{"compound": "breakdown of Rh(CH2CHCH2)(CO)2* into Rh(CO)2* and CH2CHCH2* on an Rh(211) surface carrying a preadsorbed H layer of 11.2 atoms per nm²", "system": "A = 1.07 nm²", "method": "harmonic transition-state theory on RPBE//rev-vdW-DF2", "remark": "may be too fast, as any rise to the separated fragments isn't counted", "log10(k_1/s⁻¹), forward step, T = 200 °C": 10.9, "log10(k_1/s⁻¹), forward step, T = 300 °C": 11.4, "log10(k_1/s⁻¹), forward step, T = 400 °C": 11.7, "log₁₀ of the reaction probability per gas-surface collision at 300 °C, without blocking by the layer": 0.0}
{"compound": "alpha-germanium", "system": "substitutional S dopant next to a substitutional Si dopant, at the measured lattice, charge +1, spin 1/2, about Cs symmetry, nucleus: Si with 1 S at 2.26 Å and 3 Ge at 2.39 to 2.43 Å, part of the defect, 4.2 Å from the atom with the most spin", "method": "HSE06", "remark": "the isotropic part lacks core polarization", "²⁹Si principal hyperfine coupling constant (smallest in magnitude) [MHz]": 0.94, "²⁹Si principal hyperfine coupling constant (intermediate in magnitude) [MHz]": 1.13, "silicon-29 hyperfine interaction along the principal axis of strongest coupling [MHz]": -2.21}
{"compound": "amorphous In-Zn-O with In:Zn = 2:1", "system": "O atom (bonded to 3 In; 2.93 Å from the defect) at an O vacancy (charge 0; the missing O was bonded to 2 In and 1 Zn; nearest metals In at 1.5 Å, In at 1.9 Å, Zn at 2.1 Å, Zn at 3.6 Å and In at 3.6 Å)", "method": "r²SCAN", "remark": "not checked against measurements; a learned potential made the glass; includes a lasting rearrangement of the glass; with the core hole its sign may differ", "initial-state O 1s core-level shift (CLS) from the mean O binding energy in the defect-free film [eV]": -0.34, "O 1s binding energy shift in the initial-state approximation, relative to the same atom without the defect [eV]": 0.06}
{"compound": "zinc-blende GaAs", "space_group": "F-43m", "system": "Mg on Ga's site next to interstitial Li, charge 0, C2v symmetry", "method": "PBEsol at r2SCAN's lattice", "Li–As separation averaged over 4 neighbours of the defect's lithium atom (64-site supercell, single-k-point sampling) [Å]": 2.504, "Mg–As separation averaged over 4 neighbours of the defect's magnesium atom (64-site supercell, single-k-point sampling) [Å]": 2.549}
{"compound": "a-InGaZnO (In:Ga:Zn = 10:1:1)", "system": "O atom (bonded to 4 In; 3.03 Å from the defect) at an O vacancy (charge +2; the missing O was bonded to 3 In; nearest metals In at 1.8 Å, In at 2.4 Å, In at 2.5 Å, In at 3.2 Å and In at 3.3 Å)", "method": "LAK on r2SCAN geometries", "remark": "such values missed their lab check; a learned potential made the glass", "electric quadrupole coupling constant C_Q of the O-17 nucleus [MHz]": 1.49}
{"compound": "α-cristobalite SiO2(101) surface with 4.9 single silanol groups per nm²", "system": "band of the bend of OH bonded to Si (mixed with the Si-O stretch of OH bonded to Si; the lower in wavenumber of 2 such; 3 modes per cell) at the reacting site after the step Hf-O-H* + TiCl4 → Hf-O-TiCl3* + HCl (earlier: HfCl4 binds at O-H and loses Cl as HCl, then H2O replaces the grafted group's Cl with OH, releasing HCl (three times)), simulation cell of 1.6 nm²", "method": "r2SCAN+rVV10", "remark": "the product may have lower forms", "relative contribution of the named vibration to the band [%]": 64}
{"compound": "fluorine at the coincidence-lattice interface of ruthenium (0001) with the nitrogen-terminated (111) face of TiN", "system": "areal solute density 1/1.01 nm⁻², commensurate 16:13 surface cells, θ = 13.9°, ε(TiN) = 0.3%, 0.3%", "method": "r²SCAN", "remark": "this method missed its lab check; an idealized interface, with no sites tried inside the TiN", "ΔW_sep per solute atom (Rice-Wang), solute on the TiN fracture surface, negative for embrittlement [eV]": -3.41, "change in work of separation per unit area, solute on the TiN fracture surface [J/m^2]": -0.54}
{"compound": "β-Si3N4(10-10) (4.5 NH2/nm², 4.5 NH/nm²) after uptake of 3.0 HF/nm²", "system": "cell area 1.32 nm²", "method": "HSE06//r2SCAN+rVV10", "valence band maximum of the slab's upper half relative to vacuum [eV]": -5.29, "lowest empty level of the top half of the slab, measured from vacuum [eV]": -0.72}
{"compound": "gas-phase dissociative electron attachment e⁻ + NbF5(PMe3) → NbF5⁻ + PMe3", "method": "B2GP-PLYP-D3(BJ)//ωB97X-D3(BJ)", "remark": "not checked against measurements", "0 K thermochemical threshold energy [eV]": -0.59}
{"compound": "slab model of the monoclinic HfO2 (-111) surface (P21/c, free-standing, 6 cation layers)", "system": "bare slab, 2 Y_Hf + 1 V_O per 44 Å² cell, Y in the 2nd cation layer", "method": "one-shot HSE06 on r2SCAN+rVV10 orbitals and geometries", "remark": "not checked against measurements; includes a move of the O vacancy to the surface", "energy to dissolve bixbyite Y2O3 in the host and precipitate monoclinic HfO2 [eV per Y]": 0.277}
{"compound": "OH-terminated m-HfO2(-111) (terminal OH: 2.3 nm⁻², bridging OH: 2.3 nm⁻²)", "system": "C atom (in C8H10O2Ru; bonded to 2 H, C and Ru; one of 2 alike) of the adsorbed product of the step Ru(dmbd)(CO)3 → Ru(dmbd)(CO)2* + CO (dmbd = 2,3-dimethylbutadiene), adsorbed at an areal density of 0.76/nm²", "method": "r2SCAN on r2SCAN+rVV10 geometries", "remark": "the product may have lower forms", "Q_Bader of C (ground state) [e]": -0.22, "Bader charge on C in the core-hole state, including the charge of the hole [e]": -1.21, "core-hole-induced increase in the adsorbate's Bader electron count (overestimates CT)": 0.11, "range of initial-state C 1s core-level shifts among like atoms (max − min) [eV]": 0.22}
{"compound": "attack of H2O2 on the oxidized hafnium nitride surface model HfF3-NHHf(OH)3 in water that cleaves Hf–N and leaves O–O intact", "system": "3 added explicit waters, c(etchant) = 1 mol/L, via initial addition of the new group to the metal", "method": "r2SCAN-D4/SMD//B3LYP-D4", "remark": "this method missed its lab check; the change with temperature is unreliable; the metal has fewer neighbors than in many solids, so may react far more easily than its film; the metal may hold too few waters; ωB97M-V's barriers on metals are below measured ones; forms with a further bridge, which can be much lower, were left out", "lg(k/s⁻¹) per bond from Eyring theory at 80 °C and c(etchant) = 1 mol/L": 3.3}
{"compound": "a-InGaZnO (In:Ga:Zn = 1:3:2)", "system": "O atom (bonded to 1 In and 2 Ga; 3.61 Å from the defect) at interstitial H (charge +1; as a hydroxyl; nearest metals Zn at 2.2 Å, Zn at 2.4 Å, In at 2.6 Å, Zn at 2.6 Å and Ga at 2.9 Å)", "method": "r²SCAN", "remark": "such values missed their lab check; a learned potential made the glass", "electric quadrupole coupling constant C_Q of the O-17 nucleus [MHz]": 5.73, "quadrupolar asymmetry": 0.31}
{"compound": "3C-silver", "system": "diffusion of the Al_Ag-Va_Ag complex, path: the lowest for long-range travel", "method": "RPBE", "remark": "a rival form or path lies close; the same calculation in PBEsol missed its lab check", "migration volume ΔV_m = ∂E_m/∂P [Å^3]": 3.1, "strain derivative of the migration barrier for biaxial strain in the (111) plane (tensile positive), minimum over orientations [meV/%]": -20, "biaxial strain sensitivity of the activation energy for migration, (111) plane, tension positive, signed maximum over orientations [meV/%]": -7, "min. dE_m/dε over orientations (uniaxial stress ∥ [100], tensile ε > 0) [meV/%]": -38, "max. dE_m/dε over orientations (uniaxial stress ∥ [100], tensile ε > 0) [meV/%]": 15}
{"compound": "polar orthorhombic (Pca21) ZrO2 with Sr on 6.25% of the cation sites and Nb on 12.5% of the cation sites", "system": "stress-free, one quasi-random Zr26Nb4Sr2O64 cell, lowest unconstrained path found for polarization reversal in 32 formula units", "method": "PBEsol", "remark": "not checked against measurements", "ferroelectric switching barrier [meV per formula unit]": 13.5}
{"compound": "α-Al2O3", "space_group": "R-3c", "system": "C on Al's site next to La on Al's site, charge 0, spin 1/2, about C1 symmetry, nucleus: La with 10 O at 2.11 to 2.97 Å, part of the defect, 3.17 Å from the atom with the most spin", "method": "HSE06", "N↑ − N↓ in the atom's Voronoi cell [electrons]": 0.004, "atomic d spin population ρ_d (PAW sphere) [electrons]": 0.003, "f-orbital spin population in the atom's PAW sphere [electrons]": 0.002}
{"compound": "shorted metal-ferroelectric-metal structure of Pca2_1 HfO2(001) with Mo(110) as top and bottom electrodes", "system": "8 cation planes thick, bcc Mo strained to fit the film, abrupt single-domain model, polarization counted from cubic fluorite, with 1/2 O added for each outermost cation at its top interface, at the top electrode", "method": "LDA on r2SCAN+rVV10 geometries", "remark": "the same calculation in r2SCAN+rVV10 missed its lab check; includes any change in the interface's bonding", "change in electron barrier height on polarisation reversal (pointing away from the electrode minus towards it) [eV]": 0.05}
{"compound": "N dangling bond (backed by two Ga and one Al) with Se in place of the N near the interface of Al2O3 on Al0.25Ga0.75N(0001)", "system": "at a depth of 1.3 Å in Al0.25Ga0.75N, measured from interface 2 between its N face (000-1) and Al2O3", "method": "HISS", "remark": "one site in one model; shallow levels aren't counted", "stable charge state q at E_F = E_V (Al0.25Ga0.75N) [e]": 1, "most stable defect charge when the Fermi energy is at the bottom of the Al0.25Ga0.75N conduction band [e]": 0.00}
{"compound": "tantalum hemicarbide", "space_group": "P-3m1, trigonal", "system": "N bound to the C vacancy, nitrogen with 6 Ta in its first coordination shell", "method": "PBEsol on rescaled r2SCAN geometries", "remark": "not checked against measurements", "interstitial N–vacancy binding energy without zero-point correction (positive = attractive) [eV]": 2.93, "energy released when the vacancy captures an interstitial N atom (positive if exothermic, with r²SCAN zero-point correction) [eV]": 2.93}
{"compound": "Sn(NMe2)4 adsorbed on Si(100)-(2×1), with one NH2 and one H on each dimer, and every NH2 on the same side of the row", "system": "not dissociated, surface concentration 0.85E14 cm-2", "method": "ωB97M-V//r2SCAN+rVV10", "remark": "not checked against measurements", "E_ad (negative values indicate attraction to the surface) [eV]": -0.88}
{"compound": "py adsorbed on a clean rhenium (0001) surface (py = pyridine)", "system": "not dissociated, surface concentration 0.95E14 cm-2", "method": "vdW-DF2", "min. d(N–Re), adsorbate N to surface Re [Å]": 2.29}
{"compound": "a-InGaZnO (In:Ga:Zn = 2:1:3)", "system": "In atom (bonded to 6 O; 3.20 Å from the defect) at an O vacancy (charge +2; the missing O was bonded to 2 In and 1 Zn; nearest metals Zn at 2.1 Å, In at 2.4 Å, In at 2.8 Å, Zn at 3.1 Å and Zn at 3.1 Å)", "method": "r²SCAN", "remark": "not checked against measurements; a learned potential made the glass; includes a lasting rearrangement of the glass; without the cell's charged background, about 0.2 eV higher per unit of positive charge; with the core hole its sign may differ", "initial-state In 1s core-level shift (CLS) from the mean In binding energy in the defect-free film [eV]": 0.02, "In 1s binding energy shift in the initial-state approximation, relative to the same atom without the defect [eV]": -0.12}
{"compound": "clean β-Ga2O3(010) surface", "system": "surface Ga atom (bonded to 4 O, and to N of the adsorbate; 0.2 Å below the adsorbate-free surface's top heavy atom) beside reacted SiMe2(NMe2)2 (split into C4H12NSi (on Ga and O) and C2H6N (on Ga)), adsorbed at an areal density of 0.73/nm²", "method": "r2SCAN ΔSCF on r2SCAN+rVV10 geometries", "remark": "its lab check passed, but had no case like this; the surface is metastable, as it has a lower form; other products may be lower", "gallium 2p3/2 core-electron binding energy shift (ΔCEBE) from the same level in the substrate [eV]": 0.06, "initial-state contribution to the Ga 2p3/2 core-level shift relative to the substrate peak [eV]": 0.16, "final-state (screening) contribution to the Ga 2p3/2 binding energy shift from the substrate line [eV]": -0.10}
{"compound": "Si-O scission by HF with H3PO4 (aqueous, SiO2 modeled as the cluster Si(OSiH3)(OH)2-OH)", "system": "reactants plus 3 explicit H2O, preformed etchant complex conc. 1 M, associative mechanism", "method": "ωB97M-V/SMD//B3LYP-D4", "remark": "this method missed its lab check; the change with temperature is unreliable", "largest free energy barrier at 80 °C measured from the reactants or any preceding minimum [kJ mol⁻¹]": 69.2, "log10 of the pseudo-first-order Eyring rate constant per bond in s⁻¹ at 80 °C and 1 mol/L preassociated etchant": 2.6, "largest free energy barrier at 160 °C measured from the reactants or any preceding minimum [kJ mol⁻¹]": 87.8, "log10 of the pseudo-first-order Eyring rate constant per bond in s⁻¹ at 160 °C and 1 mol/L preassociated etchant": 2.4}
{"compound": "bare Si0.5Ge0.5(100), with buckled dimers (p(2×2))", "system": "N atom (bonded to 2 H and N, and to Si of the surface) of intact adsorbed N2H4, coverage 0.82 per nm²", "method": "r2SCAN on r2SCAN+rVV10 geometries", "remark": "one random arrangement of the alloy", "Q_Bader of N (ground state) [e]": -1.04, "Bader charge on N in the core-hole state, including the charge of the hole [e]": -1.11, "core-hole-induced increase in the adsorbate's Bader electron count (overestimates CT)": 0.28}
{"compound": "EtSH adsorbed on hydroxylated MgO(111), with 13.1 bridging OH per nm²", "system": "not dissociated, surface concentration 1.09E14 cm-2", "method": "r2SCAN+rVV10", "remark": "not checked against measurements", "E_ad (negative values indicate attraction to the surface) [eV]": -0.45}
{"compound": "amorphous Ga-Zn-O with Ga:Zn = 2:1", "system": "Ga atom (bonded to 4 O; 3.20 Å from the defect) at an O vacancy (charge +2; the missing O was bonded to 2 Ga and 1 Zn; nearest metals Zn at 2.6 Å, Zn at 3.0 Å, Ga at 3.1 Å, Ga at 3.2 Å and Ga at 3.6 Å)", "method": "LAK on r2SCAN geometries", "remark": "such values missed their lab check; a learned potential made the glass", "⁷¹Ga C_Q [MHz]": 15.0}
{"compound": "gas-phase dissociation WOCl4(py)⁻ → WCl4(py) + O⁻", "system": "py: pyridine", "method": "ωB97M-V//ωB97X-D3(BJ)", "remark": "not checked against measurements; far from the other functionals", "dissociation energy D_0 [eV]": 7.49}
{"compound": "amorphous In-Ga-O with In:Ga = 2:1", "system": "In atom (bonded to 6 O; 3.19 Å from the defect) at an O vacancy holding two H (charge +2; as one H on metal and a hydroxyl; the missing O was bonded to 1 In and 2 Ga; nearest metals Ga at 2.0 Å, Ga at 2.1 Å, In at 2.4 Å, In at 3.0 Å and Ga at 3.7 Å)", "method": "r²SCAN", "remark": "such values missed their lab check, which had only other elements; a learned potential made the glass; the sign means little, as η is near 1", "¹¹⁵In C_Q [MHz]": 263, "quadrupolar asymmetry": 0.97}
{"compound": "the gas-phase protolysis AlF3 + HBr → AlBrF2 + HF", "method": "transition-state theory with Eckart tunneling on ωB97M-V//ωB97X-D3(BJ)", "remark": "this method missed its lab check on rates; overstated, as the saddle lies below the reactants", "log10 of the high-pressure-limit rate constant (cm³ molecule⁻¹ s⁻¹) at 100 °C": -12.5, "log10 of the high-pressure-limit rate constant (cm³ molecule⁻¹ s⁻¹) at 200 °C": -11.8, "log10 of the high-pressure-limit rate constant (cm³ molecule⁻¹ s⁻¹) at 300 °C": -11.5, "log10 of the high-pressure-limit rate constant (cm³ molecule⁻¹ s⁻¹) at 400 °C": -11.5}
{"compound": "an antiparallel bilayer of CdI2-type ZnCl2 on PtS2 in AbC CbA stacking", "system": "sites lettered from the bottom, anions in capitals, strained to a common lattice", "method": "HSE06-D3(BJ) on r2SCAN+rVV10 geometries", "remark": "not checked against measurements", "electrostatic potential offset between vacuum plateaus (top minus bottom) [mV]": 50.5}
{"compound": "As dangling bond backed by one each of As, Ga and In, with an Cl atom added, near the interface of Al2O3 on As-terminated In0.5Ga0.5As(001)", "system": "1.3 Å deep in In0.5Ga0.5As, measured from interface 2, its As-terminated (001) bottom face adjoining Al2O3", "method": "HSE06", "remark": "one site in one model; a lower structure may be missing; the passivant also bonds to other atoms; the passivant doesn't stay bonded at the defect; the defect moves or rebonds away from this site; a nearby site is lower; a lower state of another sort isn't counted; this method missed its lab check", "Fermi level position above the In0.5Ga0.5As VBM where the stable charge state changes between 0 and -1 [eV]": 0.08}